(101)-oriented alpha-cristobalite SiO₂ with 4.9 Q3 Si-OH surface sites per nm², band of the Hf-O stretch of OH bonded to Hf and Ta (mixed with the Ta-O stretch of OH bonded to Hf and Ta; one mode per cell) at the reacting site after the step Ta-O-H* + HfCl4 → Ta-O-HfCl3* + HCl (earlier: TaCl5 binds at O-H and loses Cl as HCl, then H2O replaces the grafted group's Cl with OH, releasing HCl (four times)), supercell cross-section 1.6 nm² / DFT (PBEsol) (remark: such values missed their lab check in r2SCAN+rVV10; the product may have lower forms) / harmonic wavenumber: 437 cm-1